Calculated properties

* Si-N bond-breaking reaction in wet etching of silicon nitride by aqueous F⁻ (cluster model Si(NH2)3-NH2), 4 additional explicit water molecules, 1 M etchant, associative mechanism: ωB97M-V/SMD//B3LYP-D4 (remark: this method missed its lab check) electronic energy of the silicon–nitrogen bond cleavage transition state (TS3) referenced to the infinitely separated reactants -14.4 kJ/mol, electronic energy of the product complex relative to the isolated reactants -89.5 kJ/mol